When Y5O4(SeO3)2Cl3 (C2/m) is calculated with r2SCAN shifted to the HSE06 gap, the onset of direct absorption at 1 per μm is 5.78 eV, the theoretical onset above band gap is 0.35 eV, the onset of direct absorption at 10 per μm is 5.98 eV, the direct absorption at 589 nm is 0.00 per μm and the efficiency of an ideal solar cell 0.5 μm thick by direct absorption is 0.0 %. We ran r2SCAN+U on Li₆MnFe₃(PO₄)₆ (P1, #1) and found that its electrons per atom (filled shells, Mn 3d) is 4.9, its band centre from the valence band top (filled shells, Mn 3d) is -3.48 eV, its electrons per atom (filled shells, Fe 3d) is 5.6, its band centre from the valence band top (filled shells, Fe 3d) is -6.20 eV, its electrons per atom (filled shells, P 3p) is 1.0 and its band centre from the valence band top (filled shells, P 3p) is -5.55 eV. When CrVI₆ (C2/c, #15) is calculated with r2SCAN+U+rVV10, the Curie temperature is 73 K, the mean field temperature is 126 K, the Curie Weiss temperature is 120 K, the magnon bandwidth is 47 meV, the spin wave stiffness is 78 meV Å² and the exchange stiffness is 0.56 pJ/m. When CuFe2Ti3(PO4)6 (P1) is calculated with r2SCAN+U, the mean electron effective mass is 27.00 m_e. We ran r2SCAN meta-GGA on YIrAl₅ (P4/mmm, #123) and found that its unscreened plasma energy of free electrons is 4.72 eV, its least unscreened plasma energy over polarisations is 3.32 eV, its lowest plasmon is 16.45 eV, its sunlight absorbed by an opaque piece is 44 %, its daylight through a 10 nm film is 24 % and its width of hyperbolic range is 0.00 eV. When Ba₂Ag₃In₄Al (P4̄m2, #115) is calculated with r2SCAN meta-GGA, the colour CIELAB (L*) is 79, the colour CIELAB (a*) is 6, the colour CIELAB (b*) is 5 and the colour CIELAB (C*) is 8. When NH4InI4 (I41/a) is calculated with r2SCAN+rVV10, the energy above hull is 1 meV/atom, the cohesive energy is 2.80 eV/atom, the density is 4.02 g/cm³ and the formation energy with spin-orbit coupling is -0.538 eV/atom. When Y₃InN (Pm3̄m, #221) is calculated with r2SCAN meta-GGA, the states at the Fermi level per eV per atom of its element (Y 4d) is 0.62, the states at the Fermi level per eV per atom of its element (In 5s) is 0.00, the states at the Fermi level per eV per atom of its element (In 5p) is 0.010 and the states at the Fermi level per eV per atom of its element (N 2p) is 0.030. We ran r2SCAN meta-GGA on Fe5As (Cmmm) and found that its permittivity at 633 nm (ε1) is -4.3 and its permittivity at 633 nm (ε2) is 21. We ran r2SCAN+rVV10 on Y₆Sb₂AsTe₃ (C2/m, #12) and found that its theoretical band gap with spin-orbit coupling is 0.00 eV. We ran r2SCAN meta-GGA on Ta₃Fe₈Ga (P3m1, #156) and found that its field gradient Vzz (Ga) is -0.17 ×10²¹ V/m², its field gradient's asymmetry (Ga) is 0.00, its quadrupole coupling size (Ga) is 0.698 MHz and its highest NQR line (Ga) is 0.349 MHz. We ran r2SCAN+rVV10 on Mn₂SnS₆ (C2/m, #12) and found that its elastic constant (C11) is 35.7 GPa, its elastic constant (C12) is 14.9 GPa, its elastic constant (C13) is 36.8 GPa, its elastic constant (C22) is 147 GPa, its elastic constant (C23) is 30.1 GPa and its elastic constant (C33) is 93.5 GPa. We ran r2SCAN meta-GGA on Zn₅Ga₂ (I4/mmm, #139) and found that its colour CIELAB (L*) is 95, its colour CIELAB (a*) is 0.00, its colour CIELAB (b*) is 0.00 and its colour CIELAB (C*) is 0.00. When the 193Ir nuclear gamma resonance (NGR) spectrum of SrNiIrO₆ (P312, #149) is calculated with r2SCAN meta-GGA, the isomer shift against Ir metal (Ir) is 0.95 mm/s. We ran r2SCAN meta-GGA on NaVTeO₅ (P2₁/c, #14) and found that its mean Bader charge (Na) is 0.91 e, its mean Bader charge (V) is 2.24 e, its mean Bader charge (Te) is 2.47 e and its mean Bader charge (O) is -1.12 e. When Ti₁₀Ga₆C (P3̄1m, #162) is calculated with r2SCAN meta-GGA, the theoretical band gap is 0.00 eV. When Cs₃SrZn₂F₉ (P3̄m1, #164) is calculated with r2SCAN meta-GGA, the electron density of states mass is 0.50 m_e, the effective density of conduction states at 300 K is 9e+18 per cm³, the distance to the next conduction band is 2.37 eV, the hole mass is 2.8 m_e, the hole density of states mass is 13 m_e and the effective density of valence states at 300 K is 1.1e+21 per cm³. We ran r2SCAN+U+rVV10 on Cs₂CuHgBr₆ (I4/mmm, #139) and found that its volume is 32.5 Å³/atom. When Mn₂O₃F (Cmcm, #63) is calculated with r2SCAN+U, the field gradient Vzz (F) is 11.4 ×10²¹ V/m² and the field gradient's asymmetry (F) is 0.65. When AuGeSe (Pca21) is calculated with r2SCAN meta-GGA, the interband ε2 (0.5 eV) is 45, the interband ε2 (0.75 eV) is 24, the interband ε2 (1 eV) is 17, the interband ε2 (1.25 eV) is 13, the interband ε2 (1.5 eV) is 23 and the interband ε2 (2 eV) is 23. When Ba₄Au₃ (R3̄m, #166) is calculated with r2SCAN meta-GGA, the states at the Fermi level per eV per atom of its element (Ba 5d) is 0.87 and the states at the Fermi level per eV per atom of its element (Au 5d) is 0.040. When Hf₄SnGeN₂ (P6̄m2, #187) is calculated with r2SCAN meta-GGA, the field gradient Vzz (N) is -0.24 ×10²¹ V/m², the field gradient's asymmetry (N) is 0.00, the quadrupole coupling size (N) is 0.120 MHz and the highest NQR line (N) is 0.090 MHz. We ran r2SCAN+rVV10 on RbNpCl6 (P-31c) and found that its theoretical band gap is 1.08 eV. When SnH₃SBr₃ (Pmc2₁, #26) is calculated with r2SCAN+rVV10, the electrons per atom (filled shells, Sn 5s) is 1.9, the band centre from the valence band top (filled shells, Sn 5s) is -6.14 eV, the electrons per atom (filled shells, Sn 5p) is 1.5, the electrons per atom (filled shells, H 1s) is 0.6, the band centre from the valence band top (filled shells, H 1s) is -8.39 eV and the electrons per atom (filled shells, S 3p) is 4.0. We ran r2SCAN meta-GGA on ScMoB₄ (P6/mmm, #191) and found that its states at the Fermi level per eV per atom of its element (Sc 3d) is 0.28, its states at the Fermi level per eV per atom of its element (Mo 4d) is 0.99 and its states at the Fermi level per eV per atom of its element (B 2p) is 0.13. When Ba₂Ir₂Ge₂B (C2/m, #12) is calculated with r2SCAN meta-GGA, the volume is 23.5 Å³/atom. We ran r2SCAN+rVV10 on La₄PtTe₂S (P2/m, #10) and found that its reflectance (450 nm) is 27 %, its reflectance (550 nm) is 18 %, its reflectance (633 nm) is 24 % and its reflectance (650 nm) is 26 %. When the 151Eu nuclear gamma resonance (NGR) spectrum of EuFe₂B₆ (Immm, #71) is calculated with r2SCAN meta-GGA, the isomer shift against EuF3 (Eu) is -5.3 mm/s, the quadrupole coupling (Eu) is 8.74 mm/s, the field gradient Vzz (Eu) is 6.96 ×10²¹ V/m² and the field gradient's asymmetry (Eu) is 0.27. When La₈Sn₅Bi (I4̄, #82) is calculated with r2SCAN meta-GGA, the mean Bader basin volume (La) is 26.5 Å³, the mean Bader basin volume (Sn) is 44.1 Å³ and the mean Bader basin volume (Bi) is 45.2 Å³. When Fe₅Te₄ (C2/m, #12) is calculated with HSE06 hybrid DFT, the theoretical band gap is 0.00 eV. When BaRhSi (P4/nmm, #129) is calculated with r2SCAN+rVV10, the mean Bader charge (Ba) is 0.97 e, the mean Bader charge (Rh) is -1.04 e and the mean Bader charge (Si) is 0.07 e. When NaBa₂Ni₃O₆ (C2/m, #12) is calculated with r2SCAN+U, the energy above hull is 5 meV/atom and the density is 5.67 g/cm³.